At the transition-state theory on RPBE//r²SCAN+rVV10 level, the reaction GeH3SiH3(g) + H* → GeH3* + SiH4(g) (exchange with a surface group; the molecule's Ge atom gives one of its own H atoms to the leaving group, and takes the surface's) at a surface Ge atom on Ge(110) surface with H termination (1.36 nm² surface cell) (remark: not checked against measurements) shows a log10(rate/s⁻¹) per free site from the gas at 1 Torr, 300 °C of -11.6, a log10(rate/s⁻¹) per free site from the gas at 1 Torr, 400 °C of -9.4 and a log10(rate/s⁻¹) per free site from the gas at 1 Torr, 500 °C of -7.8.
According to transition-state theory on HSE06-D3(BJ)//r²SCAN+rVV10 with a CCSD(T) cluster correction, the etch step (*O)SiF2(CH3) + HF(g) → *OH + SiF3(CH3)(g) (HF breaking the last Si-O back bond) on (101) surface of α-cristobalite SiO2 with a single-silanol density of 4.9 nm⁻² (1.63 nm² surface cell) (remark: r2SCAN+rVV10 missed its lab check on barriers) has a log10(r/s⁻¹) for barrier crossing per vacant site from the gas at 1 Torr and 25 °C of -12.2, a log10(r/s⁻¹) for barrier crossing per vacant site from the gas at 1 Torr and 250 °C of -6.1, a log10(r/s⁻¹) for barrier crossing per vacant site from the gas at 1 Torr and 600 °C of -2.8, a log10 of the forward rate constant (s⁻¹) at 25 °C, starting from the adsorbed reactant of -10.6, a log10 of the forward rate constant (s⁻¹) at 250 °C, starting from the adsorbed reactant of -1.0 and a log10 of the forward rate constant (s⁻¹) at 600 °C, starting from the adsorbed reactant of 4.2.
At the transition-state theory on HSE06-D3(BJ)//r²SCAN+rVV10 with a ωB97M-V cluster correction level, the etch step (*N)2SiF2 + H2O(g) → (*N)SiF2(OH) + *NH (H2O breaking the Si-N back bond; once the site has reacted with 1 HF; the site also has a dative bond to *NH2) on β-Si3N4(0001) surface with 6.0 F atoms and 6.0 NH groups per nm² (1.50 nm² surface cell) (remark: r2SCAN+rVV10 missed its lab check on barriers; a higher saddle may lie on the way; a lower path may exist) shows a log10(r/s⁻¹) for barrier crossing per vacant site from the gas at 1 Torr and 25 °C of -13.6, a log10(r/s⁻¹) for barrier crossing per vacant site from the gas at 1 Torr and 250 °C of -7.2, a log10(r/s⁻¹) for barrier crossing per vacant site from the gas at 1 Torr and 600 °C of -3.8, a log10 of the forward rate constant (s⁻¹) at 25 °C, starting from the adsorbed reactant of -9.4, a log10 of the forward rate constant (s⁻¹) at 250 °C, starting from the adsorbed reactant of -0.9 and a log10 of the forward rate constant (s⁻¹) at 600 °C, starting from the adsorbed reactant of 3.6.